{"formula": "bare Mo(110) surface", "case": "reaction MoF6 → MoF4* + F* + F* at a full inhibitor layer of 3-hexyne (bound by hexyne → C6H9* + ½ H2; 3.3 per nm²), 1.54 nm² cell", "xc": "optB88-vdW//r2SCAN+rVV10", "remark": "not checked against measurements; the inhibitors move aside, over an unknown barrier; the top is only an upper limit; the top may be a constrained point on the way into the layer", "transition-state energy referenced to the reactants at infinite separation [eV]": -0.17}
{"formula": "bare Ru(0001) surface", "case": "bis(ethylcyclopentadienyl)ruthenium adsorbed on a full inhibitor layer of p-toluidine (bound by toluidine → C7H8N* + ½ H2; 1.9 per nm²), less one molecule per cell,, 1.57 nm² cell", "xc": "transition-state theory on r2SCAN+rVV10", "remark": "not checked against measurements; with estimated vibrations", "Arrhenius activation energy for molecular desorption (250 °C) [eV]": 2.61, "log10 of the frequency factor for molecular desorption in s⁻¹ at 250 °C": 18.5, "log10 of the first-order rate constant for molecular desorption in s⁻¹ at 150 °C": -12.7, "log10 of the first-order rate constant for molecular desorption in s⁻¹ at 250 °C": -6.7, "log10 of the first-order rate constant for molecular desorption in s⁻¹ at 350 °C": -2.7}
{"formula": "clean TiN (100) facet", "case": "reaction GaMe3 → GaMe2* + Me* (GaMe3 = trimethylgallium) at a full inhibitor layer of butanethiol (bound by BuSH → C4H9S* + ½ H2; 5.6 per nm²), less one molecule per cell,, 1.78 nm² cell, gas at 10 Pa", "xc": "transition-state theory on rev-vdW-DF2//r2SCAN+rVV10", "remark": "not checked against measurements; from a constrained structure, not a true saddle; the inhibitors move aside, over an unknown barrier; the product can fall back, so it assumes a further step that takes 1 s; the reference layer relaxed to a lower form; with estimated vibrations", "lg(r_net / s⁻¹) per site, competing pathways excluded, T = 150 °C": -25.5, "lg(r_net / s⁻¹) per site, competing pathways excluded, T = 250 °C": -23.6, "lg(r_net / s⁻¹) per site, competing pathways excluded, T = 350 °C": -22.2}
{"formula": "W(110)-(2×1)-O (0.5 ML, threefold hollow sites)", "case": "reaction RuCp2 → C10H9Ru* + H* (by C-H scission, with the H going to the surface's O; RuCp2 = bis(cyclopentadienyl)ruthenium), 1.13 nm² cell", "xc": "RPBE//r2SCAN+rVV10", "remark": "r2SCAN+rVV10 missed its lab check on barriers", "barrier height measured from the adsorbed state [eV]": 1.09, "transition-state energy referenced to the reactants at infinite separation [eV]": 1.44}
{"formula": "amorphous Al2O3 with 7.2 OH per nm², carrying the product of O-H* + MoCp2H2 → O-MoH2(C5H5)* + CpH", "case": "reaction MoH2(C5H5)* + H2 → MoH3* + CpH, 1.11 nm² cell, gas at 10 Pa", "xc": "transition-state theory on ωB97M-V//r2SCAN+rVV10", "remark": "not checked against measurements; a lower path may exist; a spin crossing wasn't calculated; one patch of a glass that a learned potential made; the product can fall back, so it assumes a further step that takes 1 s; the slab has a lower form", "lg(r_net / s⁻¹) per site, competing pathways excluded, T = 150 °C": -20.6, "lg(r_net / s⁻¹) per site, competing pathways excluded, T = 250 °C": -18.7, "lg(r_net / s⁻¹) per site, competing pathways excluded, T = 350 °C": -16.8, "lg(r_net / s⁻¹) per site, competing pathways excluded, T = 450 °C": -13.5}
{"formula": "bare Cu(111) surface", "case": "reaction [C6H5N]H* + AlEt3 → [C6H5N]AlEt2* + C2H6 (AlEt3 = triethylaluminium) at a full inhibitor layer of aniline (bound by aniline → C6H6N* + ½ H2; 5.4 per nm²), 1.48 nm² cell, gas at 10 Pa", "xc": "transition-state theory on r2SCAN+rVV10", "remark": "not checked against measurements; a lower path may exist; from a constrained structure, not a true saddle; with estimated vibrations", "base-10 logarithm of the Arrhenius A factor for reaction from the adsorbed precursor state in s⁻¹ at 250 °C": 11.7, "log10 of the first-order rate constant for reaction of the adsorbed species, in s⁻¹, at 250 °C": -35.5}
{"formula": "bare Ir(111)", "case": "inhibitor layer of butanethiol (bound by BuSH → C4H9S* + ½ H2), 1.59 nm² cell, 0.6 molecules per nm²", "xc": "r2SCAN+rVV10", "average S-Ir bond length to the surface [Å]": 2.27, "mean Bader charge of the largest adsorbed fragment of a molecule [e]": -0.02, "change in surface dipole moment per simulation cell from the uninhibited surface (positive when its positive end faces outward) [e Å]": 0.79}
{"formula": "hydroxylated monoclinic ZrO2 (-111) surface, 4.5 bridging OH/nm², with the reaction product of O-H* + MoO2Br2 → O-MoO2Br* + HBr", "case": "reaction MoO2Br* + H2 → MoHOBr(OH)*, 1.33 nm² cell, gas at 10 Pa", "xc": "transition-state theory on optB88-vdW//r2SCAN+rVV10", "remark": "not checked against measurements; the product can fall back, so it assumes a further step that takes 1 s; with estimated vibrations", "lg(r_net / s⁻¹) per site, competing pathways excluded, T = 150 °C": -18.3, "lg(r_net / s⁻¹) per site, competing pathways excluded, T = 250 °C": -16.9, "lg(r_net / s⁻¹) per site, competing pathways excluded, T = 350 °C": -16.1, "lg(r_net / s⁻¹) per site, competing pathways excluded, T = 450 °C": -15.5}
{"formula": "chlorinated monoclinic HfO2(-111) slab with a terminal Cl density of 2.3 nm⁻² and a bridging Cl density of 6.9 nm⁻²", "case": "tricarbonyl(trimethylenemethane)ruthenium adsorbed, 1.31 nm² cell, gas at 10 Pa", "xc": "transition-state theory on HSE06-D3(BJ)//r2SCAN+rVV10", "remark": "not checked against measurements; includes the strain of a crowded layer", "common logarithm of the fraction of sites occupied by the intact molecule at equilibrium at 250 °C, disregarding reactions": -7.9}
{"formula": "Ge(100)-2×1:H, with a single H on every dimer atom", "case": "MoF6 adsorbed, 1.28 nm² cell, gas at 10 Pa", "xc": "transition-state theory on rev-vdW-DF2//r2SCAN+rVV10", "remark": "not checked against measurements; an electron probably moves on adsorption", "common logarithm of the fraction of sites occupied by the intact molecule at equilibrium at 250 °C, disregarding reactions": -5.2}
{"formula": "amorphous WO3 with 4.1 OH per nm² (a model of tungsten's native oxide), carrying the product of O-H* + MoOF4 → O-MoOF3* + HF", "case": "reaction MoOF3* + H2 → MoHF3(OH)*, 1.46 nm² cell", "xc": "r2SCAN+rVV10", "remark": "not checked against measurements; from a constrained structure, not a true saddle; one patch of a glass that a learned potential made; the precursor's own reaction is doubtful", "barrier height measured from the adsorbed state [eV]": 2.03, "transition-state energy referenced to the reactants at infinite separation [eV]": 1.91}
{"formula": "model of the native oxide film on cobalt, wurtzite CoO(0001) with bridging OH at a surface density of 5.7 nm⁻²", "case": "reaction O-H* + MoO2Cl2 → O-MoO2Cl* + HCl at a full inhibitor layer of acetylacetone (enol) (bound by Hacac + OH* → C5H7O2* + H2O; 2.8 per nm²), 1.40 nm² cell, gas at 10 Pa", "xc": "transition-state theory on optB88-vdW//r2SCAN+rVV10", "remark": "not checked against measurements; from a constrained structure, not a true saddle; the top may be a constrained point on the way into the layer; the true top may be higher; this method nearly closes the oxide's gap; with estimated vibrations", "lg(r_net / s⁻¹) per site, competing pathways excluded, T = 250 °C": -4.1, "lg(r_net / s⁻¹) per site, competing pathways excluded, T = 400 °C": -0.5, "lg(r_net / s⁻¹) per site, competing pathways excluded, T = 550 °C": 1.9}
{"formula": "bare cubic TaN(100), distorted", "case": "reaction MoOCl4 → MoOCl3* + Cl*, 1.54 nm² cell", "xc": "r2SCAN+rVV10", "remark": "a structure isn't fully relaxed; other bonds change too; the ideal slab's distortion is peculiar to this cell", "Bader partial charge on the reacting Ta atom in the transition-state structure [e]": 1.94, "Bader partial charge on the reacting N atom in the transition-state structure [e]": -1.78, "Bader partial charge on the reacting Mo atom in the transition-state structure [e]": 1.33, "Bader partial charge on the reacting Cl atom in the transition-state structure [e]": -0.64}
{"formula": "methylated amorphous SiO2 (a model of SiOCH), with 2.8 Si-CH3 and 1.4 OH per nm²", "case": "reaction O-H* + Ru(EtCp)(NC4H4) → O-Ru(NC4H4)* + EtCpH (Ru(EtCp)(NC4H4) = (ethylcyclopentadienyl)(pyrrolyl)ruthenium), 1.45 nm² cell, gas at 10 Pa", "xc": "transition-state theory on r2SCAN+rVV10", "remark": "this method missed its lab check on sticking probabilities; a lower path may exist; one patch of a glass that a learned potential made; the product can fall back, so it assumes a further step that takes 1 s; the slab may have a lower form", "lg(r_net / s⁻¹) per site, competing pathways excluded, T = 150 °C": -20.6, "lg(r_net / s⁻¹) per site, competing pathways excluded, T = 250 °C": -17.6, "lg(r_net / s⁻¹) per site, competing pathways excluded, T = 350 °C": -14.2, "lg(r_net / s⁻¹) per site, competing pathways excluded, T = 450 °C": -11.8}
{"formula": "amorphous Si3N4 with 4.3 NH2 and 4.3 NH per nm²", "case": "reaction [C8H17O3P]H* + Hf(NMe2)4 → [C8H17O3P]Hf(NMe2)3* + HNMe2 (Hf(NMe2)4 = tetrakis(dimethylamido)hafnium) at a full inhibitor layer of octylphosphonic acid (bound by OctPO3H2 + NH2* → PC8H18O3* + NH3; 4.3 per nm²), 1.16 nm² cell, gas at 10 Pa", "xc": "transition-state theory on rev-vdW-DF2//r2SCAN+rVV10", "remark": "not checked against measurements; from a constrained structure, not a true saddle; its edge-sharing tetrahedra may be unusually reactive; one patch of a glass that a learned potential made; the slab has a lower form; with estimated vibrations", "Arrhenius activation energy at 250 °C, relative to the adsorbed state [eV]": 4.48, "log10 of the first-order rate constant for reaction of the adsorbed species, in s⁻¹, at 250 °C": -34.6, "log10 γ (γ = reaction probability per collision) at 250 °C": -49.8}
{"formula": "Si0.5Ge0.5(100)-(2×1) with the dangling bond of each dimer atom saturated by one H", "case": "bis(cyclopentadienyl)ruthenium adsorbed, 1.22 nm² cell, gas at 10 Pa", "xc": "transition-state theory on rev-vdW-DF2//r2SCAN+rVV10", "remark": "not checked against measurements; one random arrangement of the alloy", "common logarithm of the fraction of sites occupied by the intact molecule at equilibrium at 250 °C, disregarding reactions": -8.0}